At the r²SCAN level, a (101)-oriented RhSn2 surface (I4/mcm, #140) (Sn termination above Rh) shows a work function of 4.43 eV.

At the r²SCAN level, a (100)-oriented Y2IrIn8 surface (P4/mmm, #123) (Y2IrIn3 termination above 5 In) shows a work function of 3.82 eV.

At the r²SCAN level, the (110) surface of Mn2FeB2 (P4/mbm) (ending in Mn over 2 Fe) shows a work function of 4.40 eV.

At the r²SCAN level, a (111)-oriented B2 LaZn surface (Zn termination above La) shows a work function of 3.35 eV.

At the r²SCAN level, a (10-10)-oriented SrYPd4In2 surface (P-6m2, #187) (a half layer of In termination above YPd2) shows a work function of 3.96 eV.

At the r²SCAN level, the (111) surface of YbTl (Pm-3m) (ending in Yb over Tl) shows a work function of 2.65 eV.

According to r²SCAN, a (100)-oriented Sc4HfAg3 surface (P4/mmm, #123) (4 Sc termination above HfAg3) has a work function of 3.12 eV.

At the r²SCAN+rVV10 level, a (110)-oriented Cu2HgSnTe3S surface (Cm, #8) (Te termination above Cu) shows a work function of 5.46 eV.

At the r²SCAN level, a (10-10)-oriented HfZrN2 surface (P63/mmc, #194) (Zr (out of ZrN2) termination above 2 N (out of ZrN2) and 2 Hf) shows a work function of 3.12 eV.

According to r²SCAN, a (001)-oriented Sr2NiPt3Al4 surface (P-4m2, #115) (Al termination above NiPt) has a work function of 4.29 eV.

At the r²SCAN level, the (10-10) surface of ThAu2 (P6/mmm) (ending in Th over Au) shows a work function of 2.66 eV.

According to r²SCAN+rVV10, a (001)-oriented AgCuCdSnSe4 surface (I-4, #82) (a half layer of AgCd termination above 2 Se) has a work function of 3.72 eV.

At the r²SCAN level, a (110)-oriented cubic BiMn7O12 surface (2 O termination above Mn4O) shows a work function of 5.28 eV.

According to r²SCAN, a (310)-oriented Zr8C2N3 surface (C2/m, #12) (Zr termination above a half layer of Zr and N) has a work function of 3.32 eV.

At the r²SCAN level, the (1-10) surface of ZnV3O8 (P1) (ending in O over O and Zn) shows a work function of 5.90 eV.